First-principles data

formula & system & theory & mean bond length from W to the ligand's alcohol O [Å] & average W–O bond distance for coordinated carboxy groups [Å] & average W–O distance to the oxo ligands [Å] & average W–O(hydroxide) bond length [Å] & d$_{avg}$(W–OH₂) [Å] & number of solute–H···OH₂ hydrogen bonds to the outer waters \\
\hline
aqueous species WO$_2$(C$_4$H$_3$O$_6$)(OH)(H$_2$O)²⁻ & octahedral, singlet, ligand bound by 1 alcohol O and 1 carboxyl O, protonated at alcohol O; ligand, in any protonation state: L-tartrate & B3LYP-D4/C-PCM with 12 explicit outer waters & 1.973 & 2.191 & 1.748 & 1.940 & 2.324 & 1 \\
aqueous [WO(C4H4O6)(OH)2(H2O)] & octahedral, singlet, ligand bound by 1 alcohol O and 1 carboxyl O, protonated at alcohol O and carboxyl O; ligand, in any protonation state: L-tartrate & B3LYP-D4/C-PCM with 12 explicit outer waters & 1.955 & 2.093 & 1.724 & 1.865 & 2.366 & 4 \\